Computed values

## Al7Ga2Ag2YS16 (No. 5)
HSE06 results
E_form: -1.08 eV per atom

## Ni(VO)2(PO4)2·4H2O (No. 87)
r²SCAN+U results
E_form: -1.81 eV per atom